First-principles data

* SrCa2ZnN (space group P4/mmm, no. 123): r2SCAN+rVV10 V/N 24.7 Å³ per atom
* TiNbB4 (space group Immm): r²SCAN principal component of the electric field gradient at the titanium site 2.31 ×10²¹ V/m², quadrupole asymmetry parameter for titanium 0.18, absolute value of eQV_zz/h at the titanium nucleus 13.8 MHz, highest Ti NQR frequency 2.95 MHz, principal component of the electric field gradient at the niobium site 3.74 ×10²¹ V/m², quadrupole asymmetry parameter for niobium 0.25
* LaPd2Pt3 (space group P6/mmm, no. 191): r²SCAN reflectivity for light of wavelength 450 nm 58 %, reflectivity for light of wavelength 550 nm 62 %, reflectivity for light of wavelength 633 nm 63 %, reflectivity for light of wavelength 650 nm 63 %
* Gd3AlO6 (space group Cmc2_1, no. 36): r²SCAN dE_g/dP 15.1 meV/GPa, calculated derivative of the band gap with respect to ln V -2.20 eV, log-log slope of magnetic moment versus volume 0.02, bulk modulus (K) 146 GPa
* ZnGaAlO4 (space group Imma, no. 74): r²SCAN dE_g/dP 36.6 meV/GPa, calculated derivative of the band gap with respect to ln V -7.49 eV, calculated derivative of the smallest direct gap with respect to ln V -7.26 eV, bulk modulus (K) 205 GPa
* Er3Ru4Ge13 (space group Pm-3n, no. 223): r²SCAN elastic shear modulus 61.1 GPa, Young's modulus 157 GPa, Poisson's ratio (μ) 0.29, ρ 8.55 g/cm3, bulk modulus (K) 122 GPa, universal anisotropy index (5G_V/GR + KV/KR − 6) 0.05
* CuSnAsS4 (space group Imma, no. 74): r²SCAN second-order elastic constant C11 124 GPa, second-order elastic constant C12 47.3 GPa, second-order elastic constant C13 56.9 GPa, second-order elastic constant C22 141 GPa, second-order elastic constant C23 62.6 GPa, second-order elastic constant C33 110 GPa
* K2AmP4O12 (space group I-4, no. 82): r2SCAN shifted to the HSE06 gap calculated absorption onset energy minus bandgap 1.50 eV, energy at which direct absorption first reaches 10 per micrometre 3.72 eV, coefficient of direct absorption for 589 nm light 0.044 per μm, limiting efficiency of a 0.5-micrometre-thick solar cell based on the direct absorption spectrum 4.6 %
* LaICl2 (space group P2_1/m, no. 11): r2SCAN+rVV10 V/N 29.5 Å³ per atom
* ScZr14Nb (space group Amm2): r²SCAN 3d orbital population per Sc atom (occupied states) 1.8, Sc 3d-band center vs. EF (occupied states) -1.19 eV, 4d orbital population per Zr atom (occupied states) 3.1, Zr 4d-band center vs. EF (occupied states) -1.39 eV, 4d orbital population per Nb atom (occupied states) 4.4, Nb 4d-band center vs. EF (occupied states) -1.51 eV
* In6GaSn (space group P-1, no. 2): r²SCAN shortest In–Ga distance 2.92 Å, dNN(In–In) 3.01 Å, shortest In–Sn distance 3.12 Å
* Sc4RuCu2In (space group R-3m, no. 166): r²SCAN 5s orbital population per In atom (occupied states) 1.3, In 5s-band center vs. EF (occupied states) -6.03 eV, 5p orbital population per In atom (occupied states) 2.9, In 5p-band center vs. EF (occupied states) -2.26 eV
* Sc2Rh4Ir2C (space group I4/mmm, no. 139): r²SCAN real dielectric function ε1(633 nm) 6.8, imaginary part of the dielectric function at 633 nm 24
* Ni12P5 (space group I4/m): r²SCAN real dielectric function ε1(633 nm) -2.6, imaginary part of the dielectric function at 633 nm 18
* MgZnSi (space group F-43m, no. 216): r²SCAN reflectivity for light of wavelength 450 nm 58 %, reflectivity for light of wavelength 550 nm 54 %, reflectivity for light of wavelength 633 nm 55 %, reflectivity for light of wavelength 650 nm 55 %
* Bi12MnO20 (space group C2, no. 5): HSE highest Mn on-site moment magnitude within atom-centered spheres 2.39 Bohr magnetons
* CuIn5Se4S4 (space group P-42m): r2SCAN+rVV10 incompressibility 39 GPa
* Pd6GaAs (space group P4/mmm, no. 123): r²SCAN small-sphere absorption in water over the 400–700 nm range 10 μm²/μm³, small-sphere absorption in water over the 700–1350 nm range 2.7 μm²/μm³
* Pt5In2S6 (space group P2_1/c, no. 14): r²SCAN bulk/shear modulus ratio 3.13, longitudinal acoustic velocity 3.39 km s⁻¹, transverse acoustic velocity 1.61 km s⁻¹, average elastic wave velocity vm 1.81 km s⁻¹, ΘD 196 K, glass limit of κ_lat 0.49 W m-1 K-1
* RbCd2ScBr8 (space group C2/m, no. 12): r2SCAN+rVV10 shifted to the HSE06 gap refractive index nb at 589 nm 1.91, refractive index at 589 nm nearly parallel to a* 1.92, n at 589 nm along the indicatrix axis 5° from the crystallographic c axis 1.96
* K5AgBr6 (space group C2/m, no. 12): r2SCAN+rVV10 average K Bader charge 0.83 e, average Ag Bader charge 0.55 e, average Br Bader charge -0.78 e
* C6H16B10 (space group P-1, no. 2): r2SCAN+rVV10 effective mass of electrons (13° from the normal to the a–c plane) 1.3 m_0, effective mass mn* for electrons 11° away from [111] 1.5 m_0, effective mass mn* for electrons 27° away from [10−1] 14 m_0
* Sm9Ga4 (space group I4/m): r²SCAN number of interstitial electrons per formula unit 0.25
* C9H4Ag2N2O3 (space group C2/c, no. 15): r2SCAN+rVV10 shifted to the HSE06 gap calculated absorption onset energy minus bandgap 0.01 eV, energy at which direct absorption first reaches 10 per micrometre 3.44 eV, coefficient of direct absorption for 589 nm light 0.00 per μm, limiting efficiency of a 0.5-micrometre-thick solar cell based on the direct absorption spectrum 12.0 %